{"compound": "methylated a-SiO2 (SiOCH model) with 2.8 Si-CH3 and 1.4 OH per nm²", "system": "reaction RuCpEt(CO)2 → Ru(C5H5)Et(CO)* + CO (RuCpEt(CO)2 = dicarbonyl(cyclopentadienyl)(ethyl)ruthenium) at a full inhibitor layer of bis(dimethylamino)dimethylsilane (bound by SiMe2(NMe2)2 + H* → SiC4H12N* + C2H7N; 0.7 per nm²), in-plane cell area 1.45 nm², pressure of the gas 10 Pa", "method": "transition-state theory on rev-vdW-DF2//r2SCAN+rVV10", "remark": "not checked against measurements; from a constrained structure, not a true saddle; one patch of a glass that a learned potential made; the slab may have a lower form; with estimated vibrations", "log10 of the rate constant of the reaction from the adsorbed state in s⁻¹ (250 °C)": -16.3}